r2SCAN predicts that CaAl3 [R-3m, #166] (face: (0 0 1)) has a surface energy of the lowest termination of (001) of 0.78 J/m².